Calculations on the recoil ejection of Al from the surface of bare α-Al2O3(1-102) (19.8 eV Al recoil perpendicular to and away from the surface, site 0.41 Å below the outermost atom, 5 Al–O surface bonds, cell area 1.22 nm², 0 K, one run) with r2SCAN molecular dynamics yield a restoring force on the aluminum atom at t = 42.14 fs of 1.99 eV/Å, a restoring force on the aluminum atom at t = 51.17 fs of 1.71 eV/Å, a restoring force on the aluminum atom at t = 61.05 fs of 1.29 eV/Å, a restoring force on the aluminum atom at t = 71.77 fs of 0.94 eV/Å and a restoring force on the aluminum atom at t = 83.26 fs of 0.63 eV/Å.
Calculations on an O atom (bonded to 1 In and 2 Ga; 2.91 Å from the defect) at an O vacancy holding one H (charge -1; as H on metal; the missing O was bonded to 1 In, 1 Ga and 2 Zn; nearest metals Zn at 1.7 Å, Ga at 2.0 Å, Zn at 2.3 Å, In at 2.5 Å and Zn at 3.2 Å) in low-density a-InGaZnO$_{4}$ model with ρ = 4.75 g·cm⁻³ with DFT-r2SCAN (remark: such values missed their lab check; a learned potential made the glass; it may ionize in a larger cell; metals trap two of the electrons, and in HSE06 such forms are almost never as stable as charge +1) yield a NQCC C_Q for ¹⁷O of 6.10 MHz and a quadrupole asymmetry parameter η of 0.13.
Calculations on an In atom (bonded to 5 O; 3.65 Å from the defect) at interstitial H (charge -1; as a hydroxyl; nearest metals Zn at 2.5 Å, Zn at 2.5 Å, Zn at 2.6 Å, In at 2.7 Å and In at 2.7 Å) in amorphous multicomponent oxide with In, Ga and Zn cations in a mole ratio of 2:1:3 with DFT-r2SCAN (remark: such values missed their lab check, which had only other elements; a learned potential made the glass; metals trap two of the electrons, and in HSE06 such forms are almost never as stable as charge +1; includes a lasting rearrangement of the glass; the sign means little, as η is near 1) yield a QCC C_Q for In-115 of -230 MHz and a quadrupole asymmetry parameter η of 0.98.
With RPBE//rev-vdW-DF2, we obtain for CCHCHC adsorbed on Ir(211) precovered with 5.5 O per nm² (1.09 nm² cell) (remark: the same calculation in rev-vdW-DF2 missed its lab check on clean surfaces) a ΔE$_{f}$ [CH$_{4}$(g)/H$_{2}$(g) reference] of 5.81 eV and a ΔΔE_ads vs. clean surface (positive = weaker binding) of 0.72 eV.
Calculations on the elementary step CH$_{2}$CH* + * → CH$_{2}$* + CH* on Ru(10$\bar{1}$5) with harmonic transition-state theory on r2SCAN+rVV10//rev-vdW-DF2 (remark: the same calculation in rev-vdW-DF2 missed its lab check on barriers) yield a log10 k$_{f}$(200 °C) in s⁻¹ of 1.1, a log10 k$_{f}$(300 °C) in s⁻¹ of 3.3, a log10 k$_{f}$(400 °C) in s⁻¹ of 4.8 and a log10 of the reverse rate constant in s⁻¹ at 300 °C, per site at unit coverages of -1.3.
Calculations on a substitutional nitrogen impurity (N_O) in an amorphous oxide of In and Ga in the atomic ratio 1:5 (on a threefold O site with Ga (1.87, 1.89 Å) and In (2.13 Å) neighbors in the defect-free host, Fermi energy at the conduction band edge, with respect to ½N$_{2}$ and ½O$_{2}$) with DFT-r2SCAN (remark: a learned potential made the glass; not checked against measurements, and a related check on crystals missed; one site in one model) yield a formation energy at charge +1 of 5.47 eV and a formation energy at charge -1 of 3.53 eV.
With r2SCAN+rVV10, we obtain for wurtzite AlN doped with 41.7% Y on the cation sites (cell and ions relaxed to zero stress, single Al$_{28}$Y$_{20}$N$_{48}$ SQS cell) (remark: this method missed its lab check) an electromechanical coupling coefficient k_t² of 17.7 %.
With r2SCAN+rVV10, we obtain for Ru adatom on a free-standing 1H-MoS$_{2}$ monolayer containing a single top-layer S vacancy (adsorption site on approach from below) a Bader effective charge of Ru, positive for electron loss of 0.44 e, a local magnetic moment on the Ru atom from Hirshfeld partitioning of 1.34 μ_B, a total magnetization of 2 μ_B, a nearest-neighbour Ru–S distance of 2.23 Å and a nearest-neighbour Ru–Mo distance of 2.66 Å.
Calculations on one HCl molecule in hydrogenated a-C containing 36 atom % H (C$_{96}$H$_{54}$ supercell) (min.-energy site, 1 cell, d(center–nearest atom) = 2.66 Å in pristine glass, min. contact d(H···C) = 1.99 Å) with PBE0-D3(BJ) on r2SCAN+rVV10 geometries (remark: not checked against measurements; the glass is a bond-switching model; for the intact gas, which may also react with the glass) yield an E(host + dissolved gas) − E(host) − E(free gas) of -0.57 eV.
With RPBE at r2SCAN's lattice, we obtain for Si on Zr's site in monoclinic ZrO2 [P21/c] (charge 0, C1 symmetry, local vibrational mode: the 2nd highest of 3) (remark: its lab check passed, but had no case like this; the structure may be metastable in r2SCAN) a ν$_{harm}$ of 823 cm⁻¹.
Calculations on a Si dangling bond (backed by two O and one Si) with added F near the interface of SiO2 on Si(110) (depth in a-SiO$_{2}$ = 1.4 Å, relative to interface 1) with HISS (remark: one site in one model; the site was built around H, so may be tight; a lower structure may be missing; not checked against measurements) yield an E(products) − E(reactants) for passivation by atom exchange with molecular F$_{2}$, with ε$_{F}$ at silicon midgap of -5.97 eV and a ΔE$_{rxn}$ for passivation (HF in, 1/2 H$_{2}$ out, E$_{F}$ at Si midgap, neg. = exothermic) of -2.93 eV.
Calculations on V_O in Mo(110)/a-Al$_{2}$O$_{3}$/Mo(110) (amorphous Al$_{2}$O$_{3}$ region, 5.7 Å away from the last atomic plane of the electrode at interface 2, bonded to 2×Al, 8.9×10¹³ cm⁻²) with LAK (remark: one site in one model) yield a defect charge state with E$_{F}$ aligned to the electrode Fermi level of 0.00 e.
Calculations on off-center Cl on the Al site in Pd$_{2}$Al$_{3}$ [P$\bar{3}$m1, trigonal] (Al site, Wyckoff position 2d) with PBEsol + defect scattering theory (remark: not checked against measurements) yield an isotropic average of the dilute-limit defect resistivity per at.% of 25.6 μΩ cm per at.%.
Calculations on HNEtMe adsorbed on bare W(110) (associative (non-dissociative) adsorption at 0.88 nm⁻²) with r2SCAN+rVV10 (remark: this method missed its lab check) yield an adsorption energy, defined as E(adsorbate/surface) − E(surface) − E(free adsorbate) of -1.57 eV.
With rev-vdW-DF2, we obtain for the band of the bend of OH bonded to Si (mixed with the rock of CH3 bonded to N; the higher in wavenumber of 2 such; one mode per cell) at the reacting site before the step O-Hf(C5H5)(NMe2)2* → O-HfH(C5H5)(NMe2)* + MeN=CH2 (earlier: HfCp(NMe2)3 binds at O-H and loses NMe2 as HNMe2) on hydroxylated (101) face of α-cristobalite SiO$_{2}$ with 4.9 OH nm⁻² present as single silanols (in-plane cell area of 1.6 nm²) (remark: not checked against measurements) an IR band intensity per simulation cell (electric field along the surface normal) of 69 km/mol.
With RPBE at r2SCAN's lattice, we obtain for N$_{\mathrm{i}}$-O$_{\mathrm{i}}$ in Si (q = -1, point group Cs) a mean O–Si distance over 2 neighbors of the defect O atom in a 64-site cell with one k-point of 1.664 Å and a mean N–Si distance over 3 neighbors of the defect N atom in a 64-site cell with one k-point of 1.750 Å.